Calculated properties

Calculations on RbAgS (space group No. 139) with SevenNet-0+D3(BJ) (machine-learned potential) yield an elastic constant C44 of 2.58 GPa, a Poisson's ratio (Hill) of 0.275, a polycrystalline longitudinal sound velocity of 2.323 km s⁻¹, a polycrystalline shear wave velocity of 1.294 km s⁻¹ and a θ_D from the mean sound velocity of 130.8 K.